Simulation summary

- sapphire (Al₂O₃), point defect N_O, q = -1, defect density 1×10²⁰ cm⁻³, without phonon-carrier scattering, orientational average: PBEsol (partly with r2SCAN force constants) + T-matrix and Boltzmann transport (remark: the same calculation in r2SCAN missed its lab check on dopants that give free carriers; the defect's scattering is probably a little low) lattice thermal conductivity κ_L at 200 K 67.0 W/(m·K), lattice thermal conductivity κ_L at 400 K 24.4 W/(m·K), lattice thermal conductivity κ_L at 600 K 15.6 W/(m·K)
- slab model of the monoclinic ZrO₂ (-111) surface (P21/c, free-standing, 6 cation layers), clean surfaces, 1 Sr substituting for Zr and 1 O vacancy per 44 Å² cell, dopants in the subsurface (second) cation layer: one-shot HSE06 on r2SCAN+rVV10 orbitals and geometries (remark: the same calculation in r2SCAN+rVV10 missed its lab check) segregation energy from the film's middle (negative if favorable) -0.368 eV per Sr
- amorphous In-Ga-Zn oxide (In:Ga:Zn = 3:1:2), Ga atom (with a share of the trapped electrons; neighbours O at 1.86, 1.88 and 1.97 Å; nearest metal In at 2.61 Å; 4.73 Å from the defect) at interstitial H (charge -1; as a hydroxyl; nearest metals In at 2.3 Å, In at 2.4 Å, In at 2.4 Å, In at 2.8 Å and In at 2.9 Å): LAK on r2SCAN geometries (remark: such values missed their lab check; a learned potential made the glass; it may ionize in a larger cell; metals trap two of the electrons, and in HSE06 such forms are almost never as stable as charge +1; the sign means little, as η is near 1) ⁷¹Ga quadrupolar coupling constant C_Q -18.0 MHz, EFG tensor asymmetry 0.94
- Ge–Si bond oxidation in Ge(SiH₃)(OH)₂-SiH₃ (SiGe cluster model) by aqueous Br₂, 3 additional explicit water molecules, 1 M etchant, single-step oxidation: LC-ωPBE-D3(BJ)/SMD//B3LYP-D4 (remark: this method missed its lab check; the change with temperature is unreliable; ωB97M-V's barriers for Ge and SiGe are far above those from measured etch rates) log₁₀(k_TST/s⁻¹) per bond (80 °C, [etchant] = 1 M) -3.5
- a-InGaZnO₄ obtained at a quenching rate of 270 K ps⁻¹, O atom (bonded to 1 In, 1 Ga and 1 Zn; 3.64 Å from the defect) at interstitial H (charge +1; as a hydroxyl; nearest metals Ga at 2.4 Å, In at 2.6 Å, In at 2.8 Å, Zn at 2.9 Å and Ga at 3.1 Å): HSE06 on r2SCAN geometries (remark: such values missed their lab check; a learned potential made the glass) ¹⁷O quadrupolar coupling constant C_Q 5.48 MHz
- surface dissociation step NHN* + * → N₂* + H* on Hf/N-terminated HfN(100): rev-vdW-DF2 (remark: the program warned about an electronic state) transition-state N–H bond length for the bond being broken 1.42 Å, abs(ν_imag) at the TS, rigid slab 942 cm⁻¹, net Bader charge on the adsorbate in the activated complex -1.29 e, ZPE correction to E_a,fwd -0.18 eV
- reaction TiI4* + SiH3* → TiI3* + SiH3I* on Si-terminated C49-TiSi2(021) (axes a < c < b): harmonic transition-state theory on RPBE//rev-vdW-DF2 (remark: the surface itself rearranges; further bonds break past the saddle) log10 of the forward rate coefficient in s⁻¹ per surface site at 200 °C, for unit coverages of the reactants -2.9, log10 of the forward rate coefficient in s⁻¹ per surface site at 300 °C, for unit coverages of the reactants -0.3, log10 of the forward rate coefficient in s⁻¹ per surface site at 400 °C, for unit coverages of the reactants 1.6, log10 k_b (s⁻¹ per site, unit coverages) at 300 °C 5.6
- gaseous TaF(NH2)⁺, triplet, cation of: amidofluorotantalum: PBE0-D3(BJ)//ωB97X-D3(BJ) (remark: the singlet is spin-contaminated, so the true gap is probably about twice this; a ground state's spin is unsure) ΔE_elec(singlet − triplet) 0.15 eV
- a-InGaZnO (In:Ga:Zn = 4:1:1), O atom (bonded to 2 In and 1 Zn; to 3 In and 1 Zn without the defect; 2.56 Å from the defect) at interstitial H (charge -1; as H on metal; nearest metals In at 1.8 Å, In at 2.5 Å, In at 2.9 Å, Zn at 3.3 Å and Zn at 3.5 Å): HSE06 on r2SCAN geometries (remark: such values missed their lab check; a learned potential made the glass; usually not the lowest form at this charge; includes a lasting rearrangement of the glass) ¹⁷O quadrupolar coupling constant C_Q -3.95 MHz
- Ca-Zr co-doped h-BN-like GaN (12.5% Ca, 12.5% Zr of cation sites), constrained to be planar, zero pressure, one Ga₃₆Ca₆Zr₆N₄₈ SQS: DFT-r2SCAN (remark: not checked against measurements) total energy difference with respect to the wurtzite phase 286.6 meV per formula unit
- polar o-phase (Pca21) HfO₂ (010) film with 6 layers of metal ions and vacuum on both sides, c as the polar axis, 1 O removed from each side per 26 Å² cell, 2 F added for every O removed: HSE06 on r2SCAN+rVV10 geometries (remark: this method missed its lab check; the k-mesh can miss a band edge) ionization energy from the bulk VBM averaged over both surfaces 9.93 eV
- conversion of the ring species cyclo[C(CH₂CH₃)(O)CHCHCHCH]* to cyclo[C(CH₂CH₃)(O)CCHCHCH]* with release of H* onto Ru(10-15): rev-vdW-DF2 transition-state C–H bond length for the bond being broken 1.53 Å, abs(ν_imag) at the TS, rigid slab 957 cm⁻¹, net Bader charge on the adsorbate in the activated complex -1.09 e, ZPE correction to E_a,fwd -0.19 eV
- amorphous ternary oxide containing indium and zinc in a mole ratio of 1 to 3, O atom (neighbours Zn at 1.88 Å (which has 3 O), Zn at 1.95 Å (4 O), Zn at 1.99 Å (4 O), Zn at 2.00 Å (4 O); 3.8 Å from the defect) at an O vacancy holding one H (charge -1; as H on metal; the missing O was bonded to 3 In and 1 Zn; nearest metals In at 1.7 Å, Zn at 2.0 Å, Zn at 2.2 Å, Zn at 2.7 Å and Zn at 3.0 Å): HSE06 ΔSCF on r2SCAN geometries (remark: not checked against measurements; a learned potential made the glass; it may ionize in a larger cell; metals trap two of the electrons, and in HSE06 such forms are almost never as stable as charge +1; without the cell's charged background, about 0.2 eV higher per unit of positive charge) ΔBE(O 1s) relative to the O mean in the defect-free film 0.77 eV
- the reaction SiH3OC(CH3)(CHC(CH3)(O))* → SiH2OC(CH3)(CHC(CH3)(O))* + H* on Ir(211): harmonic transition-state theory on RPBE//rev-vdW-DF2 (remark: a lower, chelated state may have been missed; it probably has a faster way to split; the saddle is mainly another motion than the bond's breaking) log10 k_fwd (s⁻¹) at 200 °C 8.7, log10 k_fwd (s⁻¹) at 300 °C 9.3, log10 k_fwd (s⁻¹) at 400 °C 9.7
- clean (110) surface of molybdenum, Ru atom (bonded to 8 C, and to Mo of the surface) of intact adsorbed RuCpEt(CO)2, surface coverage 0.89 nm⁻²: PBEsol ΔSCF on r2SCAN+rVV10 geometries (remark: its lab check passed, but had no case like this; its calibration, in a metal, may not carry over; less sure for a transition metal in a compound) Ru 3d5/2 core-level binding energy (CLBE, Fermi-level reference, aligned to one measured peak) 280.50 eV
- tetragonal (P4mm) PbTiO₃(001) sandwiched between short-circuited Pt(001) electrodes, 17 cation planes thick, ending in PbO, fcc Pt strained to fit the film, abrupt single-domain model, with Ca in place of all the outermost cations at its top interface, polarized toward the top interface: r2SCAN+rVV10 (remark: not checked against measurements; carriers spilled into the film in r2SCAN+rVV10, so barriers and fields reflect a pinned band edge, not the interface) out-of-plane polarisation at the film centre normalised to the bulk value 63 %
- the gas-phase dissociation Mo(O)HCl → MoHCl + O: PBE0-D3(BJ)//ωB97X-D3(BJ) (remark: not checked against measurements) 0 K bond dissociation energy 6.41 eV
- zincblende Al₀.₇₅Sc₀.₂₅N with 2.08% B cation substitution, zero pressure, one Al₃₅Sc₁₂BN₄₈ SQS: DFT-r2SCAN (remark: not checked against measurements) a 4.480 Å
- gas-phase reaction IrF5 → IrF4 + F: ωB97M-V//PBE0-D3(BJ) in PySCF (remark: not checked against measurements) Δ_rH(298 K) 170.8 kJ/mol
- gas-phase dissociative ionization e⁻ + GeCl3(OEt) → GeCl2(OEt) + Cl⁺ + 2 e⁻: PBE0-D3(BJ)//ωB97X-D3(BJ) (remark: not checked against measurements) E_th (thermochemical, 0 K) 16.79 eV
- HfZrO4 (Pc), Au on Hf's site, an ordered alloy, in its lowest form at each charge: DD-r2SCAN (remark: the supercell may bias an open shell's anisotropy; not checked against measurements) rate of change of formation energy with (001) in-plane biaxial tensile strain at charge 0 15 meV/%, strain coefficient of the formation energy for uniaxial stress along [100], tension positive, charge state q = 0 -18 meV/%
- pyridine adsorbed on fluorinated rutile TiO2(110), with 5.2 terminal F and 5.2 bridging F per nm², adsorbed as the whole molecule, 0.87 per square nanometre: r2SCAN+rVV10 (remark: the surface is metastable, as it has a lower form) surface distortion energy 1.20 eV, adsorbate deformation energy 0.04 eV, E_int between the deformed adsorbate and surface -1.99 eV, nonlocal correlation contribution to the adsorption energy (dispersion) -0.34 eV
- amorphous Ga₂O₃, O atom (of a hydroxyl; neighbours Ga at 1.86 Å (which has 4 O), Ga at 1.96 Å (5 O); H at 0.994 Å; 0.99 Å from the defect) at interstitial H (charge +1; as a hydroxyl; nearest metals Ga at 2.4 Å, Ga at 2.5 Å, Ga at 2.6 Å, Ga at 2.7 Å and Ga at 3.2 Å): r2SCAN with a full core hole (remark: such values missed their lab check; a learned potential made the glass) O K-edge XAS onset shift vs. the same atom in the defect-free structure 1.42 eV, O K-edge XAS spectral centroid relative to that of the same atom in the absence of the defect 0.96 eV
- amorphous SiO2, one CH4 molecule, at one cell's lowest site, centred 3.01 Å from the nearest atom of the undisturbed glass, closest contact H to O 2.68 Å: rev-vdW-DF2 on r2SCAN+rVV10 geometries (remark: not checked against measurements; a learned potential made the glass) incorporation energy E_inc (free-gas reference, negative means bound) -0.22 eV